Within r2SCAN, ordered Cd0.875Zn0.125S (space group P3m1, #156) (remark: without LO-TO splitting) is found to have a top optical phonon of 323 cm-1.
Within TASK, BaCrNiAs2 (space group I-4m2, #119) (+3.6% biaxial strain in the (100) plane) (remark: doubtful) is found to have a net moment of 0.40 μB/atom.
Within HSE06+D3, lithium hafnium chloride (Li2HfCl6) (space group R-3, #148) (-3% uniaxial strain along [11-20]) is found to have a mean transverse strain of 0.672 %.
Within HSE12s, HfTa2N (space group P4/nmm, #129) is found to have a density of states within about 0.2 eV of the Fermi level of 0.471 states/eV per atom.
Mg4TaNbN6 (space group Cm) (at 10 GPa) was studied in r2SCAN, where its static permittivity equals 24.5.
NaLi2BiI6 (space group R3, #146) (-1.5% biaxial strain in the (0001) plane) was studied in r2SCAN, where its static permittivity equals 13.4.
Within PBEsol, ScBiO3 (space group Cc, #9) (+3% biaxial strain in the (100) plane, other dimensions held) is found to have a mean distance to the nearest neighbour of 2.124 Å, a shortest distance from Bi to its first shell of neighbours of 2.188 Å and a longest distance from Bi to its first shell of neighbours of 2.576 Å.
RbAg2AuS2 (space group C2/m) (+1.6% biaxial strain in the (010) plane) was studied in optB88-vdW (remark: doubtful: it relaxed to a cell whose proportions differ from the given one's by over 8%), where its energy relative to the unstrained cell equals 1.005 meV/atom and its mean in-plane stress, positive in tension equals 0.369 GPa.